DFT results

[vdW-DF3-opt1] Tl4InBr5 (I4/m), (100) surface, 5.2 Å film: ionization potential = 5.50 eV
[HSE12s+SOC] copper hafnium sulfide (Cu2HfS3) (P21/m), (100) surface, 6.0 Å film: ionization potential = 5.64 eV
[r2SCAN+D4] Li2SeI6 (R-3), sheet, 3 layers: ionization potential = 6.59 eV
[r2SCAN+D3(BJ)] CdSbO2F (P21/m), nanosheet, 1 layer: ionization potential = 6.35 eV
[r2SCAN+rVV10] IrSbS(010) surface (Pca21), 18.1 Å film: ionization potential = 5.03 eV
[r2SCAN+rVV10] francium cadmium phosphide (FrCdP) (P4/nmm), (101) surface, 8.0 Å film: ionization potential = 3.54 eV
[r²SCAN] Cd2SnGeAs4(100) surface (I-4), 6.0 Å film: ionization potential = 4.81 eV
[HSE03] CsK2AsO4(100) surface (I-42m), 9.6 Å film: ionization potential = 6.06 eV
[PBEsol] gold bismuth sulfide (Au5BiS4) (P-1), (100) surface, 12.1 Å film: ionization potential = 5.19 eV
[r2SCAN+D3(BJ)-ATM] scandium molybdenum oxide (Sc2MoO6) (P42/mnm), (001) surface, 4.6 Å film: ionization potential = 4.64 eV
[PBEsol] Cd2OTe(110) surface (I-42d), 4.1 Å film: ionization potential = 5.72 eV
[r²SCAN] intermetallic Sr2AuBi, thin (110)-oriented layer, about 8 Å thick, with As for the outermost Bi: ionization potential = 3.01 eV
[PBEsol] cesium yttrium thallium selenide (CsY2TlSe4) (P-6m2), (11-20) surface, 6.2 Å film: ionization potential = 4.06 eV
[PBEsol] intermetallic Mg3Bi2(0001) surface (R-3c), 17.2 Å film: ionization potential = 5.02 eV
[optB88-vdW] aluminum chloride (AlCl3) (R-3), nanosheet, 3 layers: ionization potential = 8.20 eV
[r²SCAN] cadmium zinc telluride (Cd2ZnTe3) (Cc), (010) surface, 6.7 Å film: ionization potential = 5.53 eV
[HSE12s+SOC] Ca2MgAsSb(100) surface (Cmc21), 6.6 Å film: ionization potential = 4.06 eV
[HSE12s] CrMnSb2O8(010) surface (Cmmm), 9.9 Å film (remark: not the ground state): ionization potential = 8.37 eV
[PBEsol] scandium niobium oxide (ScNb2O6) (P21/c), (001) surface, 11.3 Å film: ionization potential = 4.93 eV
[r²SCAN] gallium sulfide (Ga2S3), nanosheet: ionization potential = 6.93 eV
[r2SCAN+rVV10] indium aluminum arsenide (InAl2As3) (Pmn21), (100) surface, 12.3 Å film: ionization potential = 5.48 eV
[HSE06] B2PAs(110) surface (I-42d), 11.5 Å film: ionization potential = 5.85 eV
[SCAN] NaHF2(001) surface (Pnnm), 8.6 Å film: ionization potential = 8.44 eV
[HSE12s] InB3N4(11-20) surface (P3m1), 5.5 Å film (remark: doubtful: this k-mesh is coarse for a metal): ionization potential = 5.72 eV
[vdW-DF3-opt1] LiZnPO4 (I-4), (100) surface, 11.8 Å film: ionization potential = 7.80 eV
[rev-vdW-DF2] Sb3AsS6 (Pmc21), nanosheet, 2 layers (remark: doubtful): ionization potential = 5.86 eV
[optPBE-vdW] Li2PbGeSe4(100) surface (I-42m), 6.8 Å film: ionization potential = 6.19 eV
[HSE06] Ge6SnTe8 (R-3), nanosheet, 2 layers: ionization potential = 5.31 eV
[revTPSS] In2Al3P5 (R3m), (11-20) surface, 8.0 Å film: ionization potential = 5.54 eV
[PBEsol+D3(BJ)] intermetallic SrMgSn(001) surface (Pnma), 4.4 Å film: ionization potential = 2.08 eV
[LDA] AgZn2BO4(100) surface (I-42m), 7.1 Å film: ionization potential = 6.78 eV
[PBEsol+D3(BJ)] ordered Cs0.8K0.2H, thin (11-20)-oriented layer, about 9 Å thick (on the ordered crystal's own axes): ionization potential = 2.57 eV